Ta2CoSi2 [C2/m] by r²SCAN => minimum interatomic distance 2.194 Å
Ba2Sn3O8 [C2/m] by HSE => minimum interatomic distance 2.046 Å
In4AsSb3 [C2/m] by r²SCAN => minimum interatomic distance 2.865 Å
Cu2HgGeSTe3 [Cm] by r²SCAN => minimum interatomic distance 2.279 Å